First-principles data

Compound; Case; Functional; Smallest nickel–oxygen internuclear separation (central atom to ligand) [Å]; Maximum Ni–O distance (central atom to ligand) [Å]; r(Ni-N) [Å]; Smallest ∠(N–Ni–O) [°]; ∠(N–Ni–O)_max [°]; O–Ni–O angle [°]
gaseous Ni(OH)(dmamp)⁺; doublet, cation of: (1-dimethylamino-2-methyl-2-propoxo)(hydroxo)nickel; ωB97X-D3(BJ); 1.689; 1.696; 1.875; 90; 107; 163